{"formula": "Bi2Si3O9", "sg": "P63/m, no. 176", "xc": "AM05", "remark": "doubtful: it includes the strain energy of another functional's geometry", "ΔHf [eV atom⁻¹]": -2.3}
{"formula": "VMoSi2Ge2", "sg": "Aem2, no. 39", "xc": "r²SCAN", "ΔHf [eV atom⁻¹]": -0.2}
{"formula": "TaNb2C3", "sg": "P4/nmm, no. 129", "xc": "optB88-vdW", "remark": "doubtful: it includes the strain energy of another functional's geometry", "ΔHf [eV atom⁻¹]": -0.7}
{"formula": "PtCdAg3", "sg": "Cm, no. 8", "xc": "r²SCAN", "ΔHf [eV atom⁻¹]": -0.1}
{"formula": "TiSi2C3", "sg": "P3m1", "xc": "PBEsol", "ΔHf [eV atom⁻¹]": -0.1}
{"formula": "V2W2BC3", "sg": "Cm, no. 8", "xc": "SCAN", "remark": "doubtful: it includes the strain energy of another functional's geometry", "ΔHf [eV atom⁻¹]": 0.1}
{"formula": "Sc4ZrZn", "sg": "P4/mmm, no. 123", "xc": "r2SCAN+D3(BJ)-ATM", "ΔHf [eV atom⁻¹]": -0.1}
{"formula": "CaLaZn", "sg": "I4mm, no. 107", "xc": "HSE06", "remark": "doubtful: it includes the strain energy of another functional's geometry", "ΔHf [eV atom⁻¹]": -0.2}